Simulation summary

## Mo4 V3 (space group R-3, no. 148), Hf atom occupying a Mo lattice site (Hf$_\text{Mo}$) (next to 2 Mo and 6 V), substituted fraction x = 1/16
r²SCAN+SOC results
substitution energy: 0.75 eV

## Mo1 S2 Se2 W1 (space group Pmn2$_{1}$, no. 31), Ga atom occupying a W lattice site (Ga$_\text{W}$), substituted fraction x = 1/4
PBEsol results
remark: doubtful: it includes the strain energy of another functional's geometry
substitution energy: 4.23 eV

## rocksalt TiN, Ba atom occupying a Ti lattice site (Ba$_\text{Ti}$), substituted fraction x = 1/27
SevenNet-l3i5 (machine-learned potential) results
substitution energy: 8.47 eV

## Cr3 Ir1 (space group Pm-3n, no. 223), Pb atom occupying an Ir lattice site (Pb$_\text{Ir}$), substituted fraction x = 1/8
PBEsol results
substitution energy: 2.80 eV

## HgZn3Se2Te2 (space group P3m1), P substituting for Se (next to 4 Zn), 1 in 8
LDA results
remark: doubtful: it includes the strain energy of another functional's geometry
substitution energy: 1.15 eV

## TaWMo4Al2 (space group R-3m), Hf substituting for Ta, 1 in 4
r2SCAN results
substitution energy: 0.55 eV

## Ba2 Mn1 O6 U1 (space group Fm-3m, no. 225), Ta atom occupying a U lattice site (Ta$_\text{U}$), substituted fraction x = 1/4
SOGGA results
substitution energy: 0.80 eV

## CaPtGe (space group P31m), As substituting for Ge, 1 in 9
PBEsol results
substitution energy: -0.08 eV

## Ca1 F6 Rb2 Zn1 (space group Fm-3m, no. 225), Br atom occupying a F lattice site (Br$_\text{F}$), substituted fraction x = 1/24
r2SCAN results
substitution energy: 3.63 eV

## N8 Sc3 Zr5 (space group R-3m, no. 166), C atom occupying a N lattice site (C$_\text{N}$) (next to 3 Sc and 3 Zr), substituted fraction x = 1/16
r2SCAN results
substitution energy: 1.93 eV

## Bi2 Cd1 O6 Pb1 (space group R3, no. 146), F atom occupying an O lattice site (F$_\text{O}$) (site 1 of 2), substituted fraction x = 1/24
r2SCAN results
substitution energy: -1.30 eV

## Mo2 S6 Ti1 (space group Cm, no. 8), Sb atom occupying a Mo lattice site (Sb$_\text{Mo}$) (site 2 of 2), substituted fraction x = 1/6
r²SCAN+D3(BJ) results
substitution energy: 4.08 eV

## CdI2-type SiS$_{2}$, Rh atom occupying a Si lattice site (Rh$_\text{Si}$), substituted fraction x = 1/9
HSE06+D3(BJ) results
substitution energy: 0.54 eV

## Pd5 Ti2 (space group P-1, no. 2), Mn atom occupying a Ti lattice site (Mn$_\text{Ti}$), substituted fraction x = 1/8
SevenNet-l3i5 (machine-learned potential) results
substitution energy: 1.08 eV

## Cd3 Mg3 S2 Se4 (space group P3m1, no. 156), Cl atom occupying a S lattice site (Cl$_\text{S}$) (next to 4 Mg), substituted fraction x = 1/8
PBEsol results
remark: doubtful
substitution energy: 0.95 eV

## YPd3Ga4 (space group P4/mmm), Zn substituting for Ga, 1 in 16
r²SCAN+D3(BJ) results
substitution energy: 0.32 eV

## Hf2 Nb1 S8 Zr1 (space group P3m1, no. 156), P atom occupying a S lattice site (P$_\text{S}$) (site 1 of 8), substituted fraction x = 1/24
PET-OMat-S (machine-learned potential) results
remark: doubtful: it includes the strain energy of another functional's geometry
substitution energy: 2.56 eV

## Cd1 K1 Na1 S4 Sn1 (space group I-4, no. 82), Ga atom occupying a Cd lattice site (Ga$_\text{Cd}$), substituted fraction x = 1/4
MACE-MPA-0 (machine-learned potential) results
substitution energy: 0.00 eV

## beta-ZnMoO$_{4}$, Rh atom occupying a Mo lattice site (Rh$_\text{Mo}$), substituted fraction x = 1/4
BLYP results
remark: doubtful: it includes the strain energy of another functional's geometry
substitution energy: 7.02 eV

## Ba1 Sc2 Te4 (space group Cmcm, no. 63), Zr atom occupying a Sc lattice site (Zr$_\text{Sc}$), substituted fraction x = 1/8
HSE06 results
remark: doubtful: it includes the strain energy of another functional's geometry
substitution energy: 1.39 eV

## Al3 Cu1 Ti4 (space group P3m1, no. 156), In atom occupying an Al lattice site (In$_\text{Al}$) (next to 9 Al and 3 Cu), substituted fraction x = 1/12
MACE-MPA-0 (machine-learned potential) results
substitution energy: 0.62 eV

## delta-WN (space group P-6m2, no. 187), Rh atom occupying a W lattice site (Rh$_\text{W}$), substituted fraction x = 1/18
r²SCAN+rVV10 results
substitution energy: -0.25 eV

## Al5 Rh2 (space group P6$_{3}$/mmc, no. 194), Co atom occupying a Rh lattice site (Co$_\text{Rh}$) (9-fold site), substituted fraction x = 1/8
AM05 results
remark: doubtful: it includes the strain energy of another functional's geometry
substitution energy: 0.68 eV

## Heusler Co2MnGa (space group Fm-3m), Mg substituting for Co, 1 in 16
r²SCAN+rVV10 results
substitution energy: 0.90 eV

## γ-MoC (space group P-6m2), Mg substituting for Mo, 1 in 18
PET-OMat-S (machine-learned potential) results
substitution energy: 2.73 eV

## Ru1 Sc6 Te2 (space group P31m, no. 157), Y atom occupying a Sc lattice site (Y$_\text{Sc}$) (11-fold site), substituted fraction x = 1/18
PET-OMAD-S (machine-learned potential) results
substitution energy: -0.07 eV

## Ge1 S1 Se7 Sn3 (space group Cm, no. 8), Sb atom occupying a Se lattice site (Sb$_\text{Se}$) (site 6 of 7), substituted fraction x = 1/21
HSE06+D3(BJ) results
remark: doubtful: it includes the strain energy of another functional's geometry
substitution energy: 2.07 eV

## corundum (Al$_{2}$O$_{3}$), Mn atom occupying an Al lattice site (Mn$_\text{Al}$), substituted fraction x = 1/16
HSE06 results
remark: doubtful: it includes the strain energy of another functional's geometry
substitution energy: 3.83 eV

## Ga6 La1 Y2 (space group P-31m, no. 162), Sn atom occupying a Ga lattice site (Sn$_\text{Ga}$), substituted fraction x = 1/18
PET-MAD-S 1.6 (machine-learned potential) results
substitution energy: 0.44 eV

## Na2 Se3 Zr1 (space group C2/m, no. 12), Ca atom occupying a Na lattice site (Ca$_\text{Na}$) (site 1 of 3), substituted fraction x = 1/12
r2SCAN results
remark: doubtful
substitution energy: -1.08 eV

## Hg1 Mg1 S2 (space group Cm, no. 8), Au atom occupying a Mg lattice site (Au$_\text{Mg}$) (site 2 of 2), substituted fraction x = 1/8
r²SCAN+D3(BJ)-ATM results
remark: doubtful: it includes the strain energy of another functional's geometry
substitution energy: 4.32 eV

## I3 Rb1 (space group Pnma, no. 62), Na atom occupying a Rb lattice site (Na$_\text{Rb}$), substituted fraction x = 1/8
PET-OMat-S (machine-learned potential) results
substitution energy: 0.80 eV